* Ni5Mn (P-62m), -2.25% (0001) biaxial strain: mBEEF calculated E_gap 0.00 eV
* Al2GaPdIr2Hf3 (Amm2): LAK reflectance (589 nm) 53.69 %, n at 589 nm 3.664, absorption index k at 589 nm 3.145, n at 193 nm 1.713, absorption index k at 193 nm 2.458
* AlInPSb (P3m1): PBE0-1/3 volume per atom 27.0 Å³/atom
* In4Sb3Se (Cmmm): MACE-MPA-0 (machine-learned potential) compression modulus 45 GPa
* Al6Cu3Co (P3m1), -1% uniaxial deformation along [1-100]: DFT-r2SCAN DOS near EF (about ±0.2 eV) 0.173 states/eV per atom, energy relative to the unstrained structure 0.969 meV/atom, uniaxial tensile stress (negative in compression) -2.159 GPa
* Al2Li3PdZr2 (P3m1), keeping the Zr2PdCu3Al2 lattice: SOGGA DOS near EF (about ±0.2 eV) 0.641 states/eV per atom
* VHfSe3Te (Pm), spin-unpolarized: rev-vdW-DF2 DOS near EF (about ±0.4 eV) 0.707 states/eV per atom, ΔE with respect to the FM-initialized state 93.22 meV per V atom
* TiNbAlC (P-3m1), P-3m1 order with 0% unlike pairs: rSCAN DOS near EF (about ±0.4 eV) 0.330 states/eV per atom
* Ta7BaO9 (P4/mmm): BEEF-vdW (remark: doubtful: it includes the strain energy of another functional's geometry) enthalpy of formation -2.27 eV/atom
* YCuGe (P-6m2): rVV10 DOS near EF (about ±0.2 eV) 0.584 states/eV per atom, mean Fermi velocity ⟨vF⟩ 4.858 10⁵ m/s
* ordered Cd0.5Hg0.5Se (R3m): PET-OMat-S+D3(BJ) (machine-learned potential) C44 11.76 GPa, VRH Poisson's ratio 0.370, vL (polycrystal) 3.140 km s⁻¹, transverse acoustic velocity vT in polycrystalline form 1.427 km s⁻¹, θD from elastic constants 155.7 K
* NaHS (Cmme): r2SCAN+D3(BJ) electron band mass 0.58 m_e